Computed values

The (100) facet of Cu1 O1 (space group I4/m, no. 87) (d_slab = 3.4 Å) was studied in PBEsol, where its surface formation energy equals 0.50 J m-2.